Computed values

At the r²SCAN+rVV10 level, a bilayer of MnBi2Te4 (remark: this method failed a lab check: work of separation) shows a work of separation of 0.303 J/m2.
At the r²SCAN+rVV10 level, a ZrNi3 (10-10)/Zr (10-10) junction shows a work of separation of 4.38 J/m2, a shortest nearest-neighbour distance across the interface of 2.45 angstrom and a contact potential V_c of 1.06 eV.